Formula, Theory, Result
"B-doped a-Ti0.50Si0.50/Si contact sample 26 (dopant on Si site 2, layer 2, coordination: 1 Ti + 4 Si)", "r²SCAN (our DFT code, on VASP's structure)", segregation energy with respect to a bulk site -0.8 eV; electron SBH shift 0.09 eV
"C substituting for Ge in plane 3 (site 3, 2 Ge and 2 Si neighbors) at the a-Ti0.62(Si,Ge)0.38/Si0.5Ge0.5 interface, sample 1", HSE06 + spin-orbit coupling, segregation energy with respect to a bulk site -0.03 eV; electron SBH shift -0.085 eV
O/Rh(1 ML)/Ru(0001) (30 L O2 dosed at 200 K), kinetic Monte Carlo on r²SCAN (VASP), coverage of adsorbed oxygen 0.35 ML
"S substituting for Ge in plane 3 (site 3, 3 Ge and 1 Si neighbors) at the a-Ti0.62(Si,Ge)0.38/Si0.5Ge0.5 interface, sample 4", r2SCAN meta-GGA, V_doped − V_undoped -1.44 Å3; energy change remaining after removal of the dopant 0.00027 eV; magnitude of the volume change remaining once the dopant is removed 0.060 Å3